Calculated properties

According to transition-state theory on ωB97M-V//r2SCAN+rVV10, the reaction O-H* + MoF6 → O-MoF5* + HF on SiOCH model surface of methylated a-SiO2 (2.8 Si-CH3/nm², 1.4 OH/nm²) (1.45 nm² surface unit cell, gas-phase pressure of 10 Pa) (remark: r2SCAN+rVV10 missed its lab check on sticking probabilities; one patch of a glass that a learned potential made; the slab may have a lower form) has a common logarithm of the net per-site reaction rate in s⁻¹ at 150 °C, competition from other reactions ignored of -5.7, a common logarithm of the net per-site reaction rate in s⁻¹ at 250 °C, competition from other reactions ignored of -4.7, a common logarithm of the net per-site reaction rate in s⁻¹ at 350 °C, competition from other reactions ignored of -4.0 and a common logarithm of the net per-site reaction rate in s⁻¹ at 450 °C, competition from other reactions ignored of -3.5.
According to PBE0-D3(BJ)/SMD//B3LYP-D4, the aqueous cleavage of the Si-F bond of SiH3-F by water (3 further explicit waters, in pure water, associative path) (remark: this method missed its lab check; the change with temperature is unreliable) has a log10 of the pseudo-first-order Eyring rate constant per bond in s⁻¹ at 80 °C in pure water of 3.3 and a log10 of the pseudo-first-order Eyring rate constant per bond in s⁻¹ at 160 °C in pure water of 3.7.
According to GGA-PBEsol, La-substituted polar orthorhombic ZrO2 with La on 6.25% of cation sites and 1.56% of the O sites vacant to compensate it (fully relaxed, one Zr30La2O63 SQS, uniform shift-across (SA) switching path through Pbcm, O passing through the cation planes) (remark: the same calculation in r2SCAN+rVV10 missed its lab check; real films switch at far lower fields) has an Ec (intrinsic, max. path slope, forward) of 14.9 MV/cm and an Ec (intrinsic, max. path slope, backward) of 14.4 MV/cm.
According to rev-vdW-DF2//r2SCAN+rVV10, the reaction BCl3 → BCl2* + Cl* (dissociative adsorption) on bare Si(100), with buckled dimers (p(2×2)) (1.18 nm² cell) (remark: not checked against measurements) has a final-state energy referenced to the separated reactants of -1.97 eV and a reaction energy (from the separated reactants to the product, at the best site found) of -2.20 eV.
At the rev-vdW-DF2 level, *RuO4 → *RuO3 + *O on NH*-precovered Ru(0001), 5.9 NH* nm⁻² (slab area 1.02 × 10⁻¹⁴ cm² per cell) (remark: this method missed its lab check on clean surfaces' barriers; an adsorbed state may be short-lived) shows an Ea from the adsorbed reactant of 0.04 eV.
According to rev-vdW-DF2, CH2C adsorbed on Si-terminated TaSi2(10-12) has a minimum bond length from adsorbed-species carbon to surface silicon of 1.82 Å, a minimum bond length from adsorbed-species carbon to surface tantalum of 2.21 Å, an internal C-C bond length of the adsorbate of 1.41 Å and a longest C–H bond in the adsorbed species of 1.10 Å.
At the GGA-PBEsol level, the Σ9 (114)[1-10] symmetric tilt grain boundary in diamond-cubic C (remark: not checked against measurements; a lower structure may exist) shows a separation work of 8.12 J/m².
At the rev-vdW-DF2 level, the elementary step CO* -> C* + O* on the Mo(110) surface (remark: this method missed its lab check) shows an Ea from the adsorbed reactant of 0.83 eV and a transition-state energy relative to the gas-phase reactant of -1.14 eV.